Computed values

According to DD-PBE0 on HSE06 geometries, a Te dopant on an O site in quartz (SiO2) (space group #154) (charge +1, spin 1/2, about C1 symmetry, nucleus: Te with 2 Si at 2.45 to 2.47 Å, part of the defect and with the most spin) (remark: the isotropic part lacks core polarization) has an A_iso(¹²⁵Te) of 342 MHz and an anisotropic ¹²⁵Te hyperfine constant b (A∥ = a + 2b) of -1061 MHz.

According to PBEsol on HSE06 geometries, a Ga monovacancy next to a Te dopant on a P site in GaP (charge +1, spin 3/2, about C3v symmetry, nucleus: Te with 3 Ga at 2.68 Å, part of the defect, 3.52 Å from the atom with the most spin) (remark: the ground state is unsure; not a gapped ground state in this method; the isotropic part lacks core polarization; in a test radical the isotropic part was over 25% off the all-electron value) has an A_iso(¹²⁵Te) of -573 MHz and an anisotropic ¹²⁵Te hyperfine constant b (A∥ = a + 2b) of -50.1 MHz.

According to PBEsol on HSE06 geometries, a substitutional Te atom next to a substitutional B atom in Si (charge 0, spin 1/2, about Cs symmetry, nucleus: Te with 1 B at 2.40 Å and 3 Si at 2.64 to 2.66 Å, part of the defect, 2.66 Å from the atom with the most spin) (remark: the cell is far too small for this state; sensitive to the k-mesh; the isotropic part lacks core polarization; in a test radical the isotropic part was over 25% off the all-electron value) has an A_iso(¹²⁵Te) of -2422 MHz and an anisotropic ¹²⁵Te hyperfine constant b (A∥ = a + 2b) of -5.23 MHz.